Calculated properties

TlCdSbCl6 (P312), (11-20) surface, 13.7 Å film; r2SCAN; electron affinity: 3.28 eV